DFT results

- ScCsS2 [P63/mmc, no. 194], uniaxial strain ∥ [1-100]: -4.5%: HSE06 hybrid DFT (remark: without LO-TO splitting) top optical phonon 384 cm⁻¹